First-principles data

We ran HSE06+D3 on perovskite YFeO<sub>3</sub> and found that its m<sub>spin</sub>(Fe) is 3.96 μB.